PET-MAD-S 1.6 (machine-learned potential) gives PdPbF$_6$ [R-3] a volume of 15 Å³/atom.
HSE06+D3(BJ) predicts that BiSbS$_2$Br$_2$ [P-1] has a computed band gap of 2.1 eV.